Calculated properties

- otherwise clean (2×4)-reconstructed (001) surface of GaP with mixed dimers, reaction H* → H(g) (desorption of a radical) at a surface Ga atom, next to an unterminated P atom, 2.36 nm² supercell: HSE06-D3(BJ)//r2SCAN+rVV10 (remark: not checked against measurements) E_des 1.58 eV
- H-covered 3C-SiC(001)-2×1, reaction H* → H(g) (desorption of a radical) at a surface Si atom, in-plane supercell area 1.52 nm²: RPBE//r2SCAN+rVV10 (remark: not checked against measurements) E_des 3.54 eV